Calculations on hexagonal Ge2Sb2Te5 (space group P-3m1) with r²SCAN+rVV10 yield a mean atomic volume of 29.9 Å³ per atom.
Calculations on cubic NaCaP (space group F-43m) with r²SCAN, static, by perturbation theory yield a powder d_eff in the static limit of 1.20 pm/V and a largest zero-frequency second-harmonic coefficient d for co-polarized fields of 1.64 pm/V.
Calculations on UB (space group C2/m) with r²SCAN yield a bulk elastic modulus of 196 GPa.
With r²SCAN, we obtain for orthorhombic Mn3RhIr4 (space group Cmmm) an E_f of -0.33 eV per atom.
Calculations on trigonal Co8O9 (space group P-31m) with r²SCAN+U yield a mean atomic volume of 9.6 Å³ per atom.
With r²SCAN+U, we obtain for monoclinic V5F18 (space group C2/m) a density ρ of 2.46 g/cm3 and an energy relative to competing phases of 23 meV atom⁻¹.
Calculations on SmRu2 (space group Fd-3m) with GGA-PBE (remark: 4f moments left out) yield a magnetization M of 0.00 μB/atom.
Calculations on monoclinic Ni2Hf2Ta3O13 (space group Pm) with GGA-PBE yield a magnetization M of 0.00 μB/atom.
Calculations on monoclinic CuNi2(HPO4)2(OH)2 (space group P2_1/c) with r²SCAN yield a largest local moment of 1.67 Bohr magnetons, a J_s of 0.00 T and an energetic preference for ferromagnetism over the lowest-lying alternative ordering of -9 meV per magnetic atom.
When WO2 (P21/c) is measured, the density is 10.8 g/cm³ and the cohesive energy is 6.63 eV per atom (atomization enthalpy at 298 K, from measured heats, thermochemical cycle). Calculations on monoclinic WO2 (space group P2_1) with r²SCAN yield a density ρ of 11.00 g/cm3, an energy relative to competing phases of 5 meV atom⁻¹ and a cohesive energy per atom of 6.65 eV per atom.
With r²SCAN, we obtain for LiAg2F6 (space group Pc) a density ρ of 4.73 g/cm3, an energy relative to competing phases of 46 meV atom⁻¹ and a cohesive energy per atom of 3.05 eV per atom.
Calculations on orthorhombic Na3Ba2Os2O12 (space group Pmm2) with r²SCAN yield a magnetization M of 0.00 μB/atom.
Measurements on LiOH (tetragonal, P4/nmm) find a formation enthalpy of -484.9 kJ/mol (298 K). With r²SCAN+rVV10, we obtain for triclinic LiOH (space group P1) an E_f of -1.63 eV per atom.
With GGA-PBE, we obtain for CsNpO4 (space group P4/mmm) a mean atomic volume of 19.9 Å³ per atom.
Calculations on orthorhombic Mn2NiAs (space group Cmcm) with r²SCAN yield a largest local moment of 3.92 Bohr magnetons, a J_s of 0.00 T, an unsigned degree of spin polarisation at E_F of 0.0 % and an energetic preference for ferromagnetism over the lowest-lying alternative ordering of -97 meV per magnetic atom.
Calculations on tetragonal TlSn2Br5 (space group I4/mcm) with HSE06+D3 yield a theoretical energy gap of 3.00 eV.